Simulation summary

gallium aluminum arsenide Ga3AlAs4 (Pmm2) by DFT (PBE) → mean distance to the nearest neighbour 2.490 Å, lattice constant a 4.074 Å, lattice constant b 8.147 Å, lattice constant c 5.758 Å, mean distance from the Ga site to its 4 nearest neighbours 2.498 Å
chromium manganese telluride CrMnTe2 (Pnnm), +1.5% biaxial strain in the (001) plane, other dimensions held by DFT-LDA → mean distance to the nearest neighbour 2.687 Å, shortest distance from Te to its first shell of neighbours 2.685 Å, longest distance from Te to its first shell of neighbours 2.706 Å
niobium(V) oxide (Pbam), +1.5% biaxial strain in the (001) plane, other dimensions held by DFT (PBE) → mean distance to the nearest neighbour 1.856 Å, shortest distance from Nb to its first shell of neighbours 1.801 Å, longest distance from Nb to its first shell of neighbours 2.132 Å
Pt4SiGe5 (Imm2), on the lattice of Sn4SiGe5 by r2SCAN meta-GGA (remark: doubtful: a control may not isolate what it is meant to, or may not be quite as described) → mean distance to the nearest neighbour 2.413 Å, mean distance from the Pt site to its 4 nearest neighbours 2.439 Å
W2O3S3 (Cmm2), +1% uniaxial strain along [010], other dimensions held by PBE+D3(BJ) → mean distance to the nearest neighbour 1.988 Å, shortest distance from W to its first shell of neighbours 1.709 Å, longest distance from W to its first shell of neighbours 2.368 Å
lead zirconium titanium oxide Pb3ZrTi2O9 (Cm), +1% biaxial strain in the (001) plane, other dimensions held by DFT (PBEsol) → mean distance to the nearest neighbour 2.015 Å, shortest distance from Zr to its first shell of neighbours 1.972 Å, longest distance from Zr to its first shell of neighbours 2.309 Å
titanium molybdenum nitride Ti5MoN6 (C2/m), -3.6% uniaxial strain along [001], other dimensions held by r2SCAN meta-GGA → mean distance to the nearest neighbour 2.068 Å, shortest distance from Mo to its first shell of neighbours 2.128 Å, longest distance from Mo to its first shell of neighbours 2.149 Å
iridium ruthenium chloride IrRuCl6, freestanding sheet, +1% uniaxial strain along a shortest lattice vector by DFT (PBEsol) → mean distance to the nearest neighbour 2.335 Å, height between the outermost atoms 2.606 Å, shortest distance from Ir to its first shell of neighbours 2.333 Å, longest distance from Ir to its first shell of neighbours 2.335 Å, transverse strain in the plane -0.446 %
orthorhombic mercury(II) oxide, +0.75% shear strain between [001] and [100] by PBE+D3(BJ) → mean distance to the nearest neighbour 2.066 Å, shortest distance from Hg to its first shell of neighbours 2.065 Å, longest distance from Hg to its first shell of neighbours 2.073 Å
cadmium manganese telluride Cd3Mn2Te5 (R-3m), +2.25% uniaxial strain along [11-20], other dimensions held by DFT (PBEsol) (remark: not the ground state) → mean distance to the nearest neighbour 2.885 Å, shortest distance from Cd to its first shell of neighbours 2.928 Å, longest distance from Cd to its first shell of neighbours 3.138 Å
vanadium chromium chloride VCrCl6, freestanding sheet, +1% uniaxial strain in its plane, at right angles to a shortest lattice vector by DFT (PBEsol) (remark: doubtful: the cells may differ in a second way, such as a distortion that only some of them made, so their differences needn't come from the stated change) → mean distance to the nearest neighbour 2.329 Å, height between the outermost atoms 2.686 Å, shortest distance from Cl to its first shell of neighbours 2.325 Å, longest distance from Cl to its first shell of neighbours 2.367 Å, transverse strain in the plane 0.043 %
Ag2Li4BiSb (P4/nmm), +1% uniaxial strain along [100], other dimensions held by DFT (PBEsol) → mean distance to the nearest neighbour 2.863 Å, shortest distance from Bi to its first shell of neighbours 2.909 Å, longest distance from Bi to its first shell of neighbours 3.079 Å